Simulation summary

r²SCAN+rVV10 run on gamma-InSe, interstitial Fe (Fe_i) finished: nearest-neighbour Fe–Se distance, charge state +2 = 2.62 Å, nearest-neighbour Fe–Se distance, charge state +1 = 2.58 Å, nearest-neighbour Fe–In distance, charge state 0 = 2.65 Å